First-principles data

When monoclinic intermetallic WAl4 in Cm is calculated with DFT (r2SCAN), the shear modulus μ is 84 GPa and the E-modulus is 207 GPa.

When HfVO3 in R3c is calculated with r2SCAN+U, the cell volume per atom is 11.7 Å^3/atom.

We ran DFT (r2SCAN) on triclinic yttrium ruthenium germanide (Y4RuGe8) in P-1 and found that its cell volume per atom is 20.5 Å^3/atom.

When orthorhombic CuAl3Sb2Te2 in Pmc21 is calculated with DFT (r2SCAN), the crystallographic density Dx is 4.70 g/cc, the decomposition energy (negative if stable) is 23 meV/atom and the atomization energy per atom is 3.37 eV/atom.

We ran vdW-DF3-opt2 on orthorhombic Rb4Pd2PoSe2S in Pmm2 and found that its crystallographic density Dx is 5.27 g/cc.

When Li2Ti4O9 in P3c1 is calculated with Meep, on r2SCAN with the gap of HSE06, the efficiency of one zone of a flat lens at a wavelength of 365 nm is 86 %.

We ran hybrid DFT (HSE06) on orthorhombic CuMgVO4(OH) in P212121 and found that its calculated E_gap is 3.63 eV.

When tetragonal ZnGa2GeP4 in I-4 (temperature: 300) is calculated with DFT (r2SCAN), the LTC in the direction of easiest heat flow at 300 K from the phonon Boltzmann equation at the r2SCAN level is 62.11 W/(m K), the average lattice thermal conductivity κL at 300 K without isotope scattering (Boltzmann transport equation, r2SCAN) is 66.13 W/(m K), the four-phonon contribution to the total scattering rate of heat-carrying phonons at 300 K (BTE, r2SCAN) is 11.1 %, the phonon mean free path at 50% cumulative lattice thermal conductivity at 300 K (BTE, r2SCAN) is 589.9 nm, the lattice thermal conductivity along the a axis at 300 K from the Boltzmann transport equation with r2SCAN is 62.11 W/(m K) and the BTE-calculated b-direction phonon thermal conductivity κph at 300 K in r2SCAN is 62.11 W/(m K).

We ran isotropic Eliashberg theory in r2SCAN on tetragonal lithium nickel hydride (LiNi4H5) in I4/m (spin-orbit: if heavy) and found that its r2SCAN-based isotropic Migdal–Eliashberg critical temperature corrected for spin-orbit interaction where applicable is 2.0 K.

When monoclinic intermetallic Ac3ThBi4 in C2/m is calculated with DFT (r2SCAN), the twice the first moment of the Eliashberg function α²F(ω) is 19 meV² and the r2SCAN logarithmically averaged phonon energy ħω_log is 9.6 meV.

We ran DFT (r2SCAN) on orthorhombic bismuth iridium oxide (Bi3IrO7) in Cmcm (remark: the magnetic order is undecided) and found that its net magnetization is 0.07 μB per atom.

We ran hybrid DFT (HSE06) on Ba3BiN in R-3m and found that its calculated E_gap is 1.37 eV.

When orthorhombic Li2BeGeS4 in C2221 is calculated with hybrid DFT (HSE06), the calculated minimum direct band gap is 3.92 eV and the calculated band gap in the presence of spin-orbit coupling is 3.43 eV.

We ran DFT (r2SCAN) on orthorhombic chromium ruthenium boride (CrRuB8) in Fdd2 and found that its net magnetization is 0.00 μB per atom.

We ran optB86b-vdW on 2H-NbS2 in P63/mmc and found that its net magnetization is 0.00 μB per atom.

When the (111) surface of KBi2 in Fd-3m is calculated with DFT (r2SCAN), the surface energy γ is 0.27 J/m2.

We ran DFT (r2SCAN) on hexagonal intermetallic Zr3Ta2Sn3 in P63/mcm and found that its incompressibility is 132 GPa.

When Sr4RuSi in P4/nmm (wavelength: 633, thickness: 10) is calculated with PBEsol, for the best-conducting or the mean polarisation (remark: above a zero of ε1 at 4.59 eV that is too damped to count), the lowest plasmon energy ħω_p (highest-conductivity or averaged polarization) is 7.26 eV.

When monoclinic NaNiCr(PO4)2 in Cm (temperature: 300) is calculated with r2SCAN+U (remark: without scattering by spins), the phonon thermal conductivity κph in the direction where it is highest, from the Boltzmann equation with r2SCAN+U at 300 K is 5.51 W/(m K), the average κL at 300 K without isotope scattering (r2SCAN+U, phonon BTE) is 4.57 W/(m K), the r2SCAN+U phonon thermal conductivity in the a direction at 300 K from Boltzmann transport theory is 5.02 W/(m K), the lattice thermal conductivity along the b axis at 300 K (BTE, r2SCAN+U) is 5.20 W/(m K) and the r²SCAN+U Boltzmann transport lattice thermal conductivity κ_lat along [001] at 300 K is 3.35 W/(m K).

We ran Meep, on r2SCAN on orthorhombic ordered W0.75Mo0.25AlB in Imm2 and found that its ER of the wire-grid polarizer (WGP) at 365 nm is 53.5 dB and its transmission of the wire grid at 365 nm is 58 %.

When Mg3IrPt2Bi3 in P3m1 is calculated with r2SCAN+rVV10, the crystallographic density Dx is 10.73 g/cc, the decomposition energy (negative if stable) is 31 meV/atom, the atomization energy per atom is 4.10 eV/atom and the total DOS at the Fermi energy is 0.38 per eV per atom.

We ran DFT (r2SCAN) on monoclinic tantalum beryllium boride (TaBeB) in C2/m and found that its incompressibility is 252 GPa.

When hexagonal calcium boride (CaB2) in P6/mmm is calculated with DFT (r2SCAN), the r2SCAN logarithmically averaged phonon energy ħω_log is 35.8 meV, the r2SCAN London penetration depth λL in the clean limit is 63 nm, the clean-limit coherence length (r2SCAN) is 10 nm, the superconducting gap variation over the Fermi surface (r2SCAN) is 247 % and the electron–phonon coupling constant times mean square phonon energy in r2SCAN is 1980 meV².

We ran DFT (r2SCAN) on the tetragonal intermetallic LaCu2Ga8(1 1 4) surface in I4/mmm and found that its work function φ is 4.19 eV.

We ran DFT (r2SCAN) on tetragonal Y2Bi4O8Te in P4/mmm and found that its incompressibility is 62 GPa.

We ran DFT (r2SCAN) on hexagonal magnesium indium silicide (Mg7In3Si) in P-6m2 and found that its net magnetization is 0.00 μB per atom.

When tetragonal BaSnGeAs2 in P42mc (temperature: 300, bands: hse06, carriers: electrons, doping: 19) is calculated with AMSET without the carriers' screening of phonons (r2SCAN's bands fitted to HSE06's, with spin-orbit coupling), the AMSET electron drift mobility at T = 300 K is 94 cm²/(V s), the AMSET electron mobility along the second-best axis at 300 K is 120 cm²/(V s), the polar optical phonon (POP) fraction of intrinsic electron scattering at 300 K is 99 %, the electron POP scattering rate at 300 K (undoped crystal) is 59.2 per ps, the electron drift mobility μ computed using AMSET at a carrier density of 10¹⁹ cm⁻³ and 300 K is 79 cm²/(V s) and the n-type electrical conductivity from AMSET at a carrier density of 10¹⁹ cm⁻³ and T = 300 K is 127 S/cm.

When hexagonal HfTaCAs in P-6m2 is calculated with DFT (PBEsol), the ΔEf is -0.88 eV/atom.

When cubic ruthenium silicide (RuSi) in F-43m is calculated with r2SCAN+rVV10, the ΔEf is 0.32 eV/atom. When RuSi (phase not stated) is measured, the formation enthalpy is -84.098 kJ/mol.

When rhombohedral potassium barium bismuth oxide (K3Ba2Bi5O15) in R-3m is calculated with r2SCAN+rVV10, the net magnetization is 0.00 μB per atom.

We ran DFT (r2SCAN) on hexagonal intermetallic ZrIrIn in P-62m and found that its incompressibility is 161 GPa.

We ran DFT (r2SCAN) on MgO2 in I4/mcm and found that its cell volume per atom is 8.6 Å^3/atom.